Calculated properties

Calculations on a Zn atom (bonded to 4 O; 3.11 Å from the defect) at an O vacancy (charge +2; the missing O was bonded to 1 In, 1 Ga and 1 Zn; nearest metals Zn at 2.0 Å, In at 2.3 Å, Ga at 2.5 Å, Zn at 3.1 Å and In at 3.3 Å) in amorphous phase of InGaZnO4 (270 K/ps quench) with DFT (r2SCAN) (remark: not checked against measurements; a learned potential made the glass; without the cell's charged background, about 0.2 eV higher per unit of positive charge; with the core hole its sign may differ) yield an initial-state Zn 1s core-level shift (CLS) from the mean Zn binding energy in the defect-free film of -0.43 eV and a Zn 1s BE shift (initial state only, same atom, defective minus pristine) of -0.02 eV.